First-principles data

* ordered Sc0.5In0.5N(11-20) slab in P3m1, No. 156, slab thickness = 8.9 Å: r2SCAN+D3(BJ)-ATM CBM depth below vacuum 3.27 eV
* thallium nickelate(0 0 1) slab in Pnma, No. 62, slab thickness = 5.2 Å: HSE CBM depth below vacuum 5.61 eV
* O6SnSrTe(11-20) slab in P312, No. 149, slab thickness = 5.3 Å: HSE CBM depth below vacuum 3.53 eV
* MgBeSe2 in Cm, (010) surface, 3.8 Å film: r2SCAN+D3(BJ)-ATM CBM depth below vacuum 2.59 eV